Computed values

TiTaAl6 in P4/mmm, tetragonal, Va(Ti)^0 defect, 32-atom host supercell / DFT (PBE) / average outward displacement of the defect's nearest neighbors: -0.012 Å / maximum displacement of a host atom from its unrelaxed position: 0.118 Å
WMoS3Se in P3m1, trigonal, Va(S)^0 defect (site 3 of 6), 36-atom host supercell / PBE+D3(BJ) / average outward displacement of the defect's nearest neighbors: -0.030 Å / maximum displacement of a host atom from its unrelaxed position: 0.031 Å
Sn4GeSi7 in Pm, monoclinic, Va(Sn)^0 defect (site 3 of 4), 24-atom host supercell / DFT (PBEsol) / average outward displacement of the defect's nearest neighbors: -0.254 Å / maximum displacement of a host atom from its unrelaxed position: 0.816 Å
HgMgS2 in P3m1, trigonal, Va(S)^0 defect (next to 3 Hg and 1 Mg), 36-atom host supercell / DFT (PBE) / average outward displacement of the defect's nearest neighbors: -0.133 Å / maximum displacement of a host atom from its unrelaxed position: 1.262 Å
rock-salt CsF in Fm-3m, neutral Cs vacancy, 32-atom cell / DFT (PBE) / average outward displacement of the defect's nearest neighbors: 0.213 Å / maximum displacement of a host atom from its unrelaxed position: 0.213 Å
Ga3AlN4 in P3m1, trigonal, Al(Ga)^0 defect (site 3 of 3), 32-atom host supercell / DFT-LDA / average outward displacement of the defect's nearest neighbors: -0.039 Å / maximum displacement of a host atom from its unrelaxed position: 0.048 Å
MoSSe in P-6m2, neutral Mo vacancy (next to 6 Se), under +0.8% of biaxial strain in the (0001) plane, 24-atom cell / PBE+D3(BJ) / average outward displacement of the defect's nearest neighbors: -0.084 Å / maximum displacement of a host atom from its unrelaxed position: 0.085 Å
Al2PAs in P3m1, trigonal, P(Al)^0 defect (next to 3 As and 1 P), 36-atom supercell at +1.2% (0001) epitaxial strain / DFT (PBE) / average outward displacement of the defect's nearest neighbors: 0.048 Å / maximum displacement of a host atom from its unrelaxed position: 0.066 Å